Simulation summary

[r2SCAN with HSE06 band edges] wolframite-type MgMoO4, substitutional Gd on the Mg site (remark: further charges may be stable): number of unpaired electrons outside 4f shells in charge state +1 = 0.00, number of unpaired electrons outside 4f shells in charge state 0 = 1
[r2SCAN with HSE06 band edges] F4Pt in Fdd2, No. 43, substitutional Tm on the Pt site (remark: further charges may be stable): number of unpaired electrons outside 4f shells in charge state 0 = 1, number of unpaired electrons outside 4f shells in charge state -1 = 0.00
[r2SCAN with HSE06 band edges] ordered CuGaTe0.5S1.5 in C2, No. 5, substitutional Tm on the Cu site (remark: further charges may be stable): number of unpaired electrons outside 4f shells in charge state +2 = 0.00, number of unpaired electrons outside 4f shells in charge state +1 = 1, number of unpaired electrons outside 4f shells in charge state 0 = 0.00
[r2SCAN with HSE06 band edges] LiPrO2 in P21/c, Zr on Pr's site (remark: further charges may be stable): number of unpaired electrons outside 4f shells in charge state +1 = 0.00, number of unpaired electrons outside 4f shells in charge state 0 = 1
[r2SCAN with HSE06 band edges] BaF6Ge in R-3m, No. 166, substitutional Pm on the Ba site: number of unpaired electrons outside 4f shells in charge state +1 = 0.00, number of unpaired electrons outside 4f shells in charge state 0 = 1, number of unpaired electrons outside 4f shells in charge state -1 = 0.00
[r2SCAN+rVV10 with HSE06 band edges] Mg3Se2S in Cc, Tm on Mg's site, site 4a at 0 0.08 0 (remark: further charges may be stable): number of unpaired electrons outside 4f shells in charge state +1 = 0.00, number of unpaired electrons outside 4f shells in charge state 0 = 1
[r2SCAN with HSE06 band edges] sillimanite (Al2O5Si) in Pnma, No. 62, substitutional Sm on the Al site, 4c position, (x, y, z) = (0.15, 0.25, 0.36): number of unpaired electrons outside 4f shells in charge state +1 = 1, number of unpaired electrons outside 4f shells in charge state 0 = 0.00, number of unpaired electrons outside 4f shells in charge state -2 = 0.00
[r2SCAN with HSE06 band edges] Al2GeSe in I-42d, No. 122, substitutional Ho on the Al site: number of unpaired electrons outside 4f shells in charge state +2 = 0.00, number of unpaired electrons outside 4f shells in charge state +1 = 1, number of unpaired electrons outside 4f shells in charge state 0 = 0.00